DFT results

| Compound | Symmetry | Case | Theory | Remark | Result |
|---|---|---|---|---|---|
| RhPt | P4/mmm | (110) surface, 9.6 Å film | DFT-PBEsol | - | electronic DOS in a window of about ±0.2 eV centered on the Fermi energy 1.858 states/eV per atom |
| hexagonal niobium disilicide(0001) | - | 4.4 Å thin film | DFT (LDA) | - | electronic DOS in a window of about ±0.2 eV centered on the Fermi energy 0.703 states/eV per atom |
| VCo<sub>2</sub>Sn(110) | Fm-3m | 4.2 Å thin film | DFT-r2SCAN | doubtful | electronic DOS in a window of about ±0.2 eV centered on the Fermi energy 0.633 states/eV per atom; spin polarisation in the vicinity of the Fermi level 9.58 %; highest spin magnetic moment among all atomic sites 1.288 μ_B |
| NaYAgIn | - | (110) film, about 8 Å thick | DFT-PBE | - | electronic DOS in a window of about ±0.2 eV centered on the Fermi energy 0.749 states/eV per atom |